Calculated properties

PET-OMAD-S (machine-learned potential) predicts that BGa3P2Sb2 (No. 8) has a volume of 21.4 Å³/atom.

SevenNet-l3i5 (machine-learned potential) predicts that Hf2N2Se (No. 71) has a volume of 17.9 Å³/atom.

SevenNet-l3i5 (machine-learned potential) gives GaLaNi2 (No. 166) a volume of 18.4 Å³/atom.

r²SCAN-L predicts that KRuS3 (No. 166) has a volume of 22.8 Å³/atom.